1. C2H2 adsorbed on a bare anatase TiO2(101) slab, adsorbed without dissociation, 0.86/nm²: r2SCAN+rVV10 surface deformation energy 0.08 eV, ΔE_def of the adsorbate 0.00 eV, interaction energy of the deformed adsorbate and surface -0.67 eV, E_ads,nl (nonlocal dispersion part of the adsorption energy) -0.17 eV, adsorption ΔZPE 0.04 eV, highest harmonic vibrational frequency of the adsorbate 3476 cm⁻¹
2. low-cristobalite SiO2(101) with 4.9 single silanol groups per square nanometre, reaction O-TaCl4* + Si2H6 → O-TaHCl3* + SiH2(SiH3)Cl (ligand swap with a co-reactant; following O-H* + TaCl5 → O-TaCl4* + HCl; the grafted Ta is bonded to one O and one OH of the surface), 1.63 nm² slab cell: transition-state theory on HSE06-D3(BJ)//r2SCAN+rVV10 (remark: not checked against measurements) base-10 logarithm of the per-site rate (s⁻¹, per free site) of barrier crossing from the gas at 1 Torr and 100 °C -4.6, base-10 logarithm of the per-site rate (s⁻¹, per free site) of barrier crossing from the gas at 1 Torr and 200 °C -3.3, base-10 logarithm of the per-site rate (s⁻¹, per free site) of barrier crossing from the gas at 1 Torr and 300 °C -2.4, base-10 logarithm of the per-site rate (s⁻¹, per free site) of barrier crossing from the gas at 1 Torr and 400 °C -1.7, common logarithm of the rate constant in s⁻¹ for the adsorbed reactant to cross the barrier at 100 °C -1.9, common logarithm of the rate constant in s⁻¹ for the adsorbed reactant to cross the barrier at 200 °C 1.0